Calculated properties

r2SCAN+rVV10 predicts that Si2H6 on aminated monoclinic HfO2(001) bearing 3.8 nm⁻² bridging NH2 and 3.8 nm⁻² bridging OH (adsorbed without dissociation, 0.95/nm²) (remark: the surface is metastable, as it has a lower form) has a shortest H(adsorbate)-Hf(surface) bond length of 2.53 Å, a largest change in Si-H bond length on adsorption of 0.007 Å and a largest Si-Si bond length change upon adsorption of 0.005 Å.